Calculated properties

When La2O3(110) [Ia-3] covered by Fe(110) [Im-3m] is calculated with r2SCAN+rVV10 with HSE06 band edges (remark: this method failed a lab check: a barrier's change between two metals on one substrate), the electron barrier is 1.22 eV and the hole barrier is 3.69 eV. When amorphous Ba2In2O5 on a 4H-SiC substrate is calculated with r2SCAN with hybrid band edges (remark: a learned potential made the glass; this method failed a lab check: barrier for electrons), the electron barrier is -1.21 eV. We ran r2SCAN with HSE06 band edges on a NiSi/AlGaN2(0001) stack (remark: this method failed its lab check) and found that its electron barrier is 1.71 eV and its hole barrier is 2.48 eV. When a La5Si3/Si(001) stack, with Pd segregation is calculated with r2SCAN with HSE06 band edges (remark: this method failed its lab check), the electron barrier is 0.41 eV and the hole barrier is 0.71 eV. When I4/mmm VNi3(112) on P-1 Te3SeO8(001) is calculated with r2SCAN+rVV10 with HSE06 band edges (remark: this method failed a lab check: a barrier's change between two metals on one substrate), the electron barrier is 1.99 eV and the hole barrier is 1.92 eV. When CdSe(100) [F-43m] covered by FePt(001) [P4/mmm] is calculated with r2SCAN+rVV10 with HSE06 band edges (remark: this method failed a lab check: a barrier's change between two metals on one substrate), the electron barrier is 0.43 eV and the hole barrier is 0.96 eV. When BN(110) [F-43m] covered by ScB12(110) [Fm-3m] is calculated with r2SCAN+rVV10 with HSE06 band edges (remark: this method failed a lab check: a barrier's change between two metals on one substrate), the electron barrier is 2.22 eV and the hole barrier is 3.58 eV. When amorphous La0.9Tm0.1O1.5 on AlGaAs2 is calculated with r2SCAN with hybrid band edges (remark: a learned potential made the glass; this method failed its lab check; 4f levels left out), the electron barrier is 1.108 eV and the hole barrier is 2.237 eV. When an YNi5/4H-SiC(0001) stack is calculated with r2SCAN with HSE06 band edges (remark: this method failed its lab check), the electron barrier is 1.51 eV and the hole barrier is 1.63 eV. We ran r2SCAN with HSE06 band edges on a TiC/InAlP2(001) stack (remark: this method failed a lab check: a barrier's change between two contacts on one III–V crystal; this method failed a lab check: a barrier's change between two nitrides or other such compounds on Si or Ge) and found that its electron barrier is 0.90 eV and its hole barrier is 1.33 eV. We ran r2SCAN+rVV10 with HSE06 band edges on InAs(111)A [F-43m] covered by TiGe2(010) [Fddd] (remark: this method failed a lab check: a barrier's change between two metals on one substrate) and found that its electron barrier is -0.22 eV and its hole barrier is 0.51 eV. When a Be5Au/H-terminated diamond(110) stack is calculated with r2SCAN with HSE06 band edges (remark: this method failed its lab check), the electron barrier is 4.98 eV and the hole barrier is 0.32 eV. We ran r2SCAN+rVV10 with HSE06 band edges on GaAs(110) [F-43m] covered by SrPd2(110) [Fd-3m] (remark: this method failed a lab check: a barrier's change between two metals on one substrate) and found that its electron barrier is 0.77 eV and its hole barrier is 0.54 eV. When a LaGe/InGaP2(110) stack is calculated with r2SCAN with HSE06 band edges (remark: this method failed its lab check), the electron barrier is 0.76 eV and the hole barrier is 0.97 eV. When Pm-3m YMg(100) on Ia-3d Y3Al5O12(100) is calculated with r2SCAN+rVV10 with HSE06 band edges (remark: this method failed a lab check: a barrier's change between two metals on one substrate), the electron barrier is 1.01 eV and the hole barrier is 5.23 eV. We ran r2SCAN+rVV10 with HSE06 band edges on Sc2O2S(0001) [P63/mmc] covered by Co2FeGa(111) [Fm-3m] (remark: this method failed a lab check: a barrier's change between two metals on one substrate) and found that its electron barrier is 1.07 eV and its hole barrier is 2.17 eV.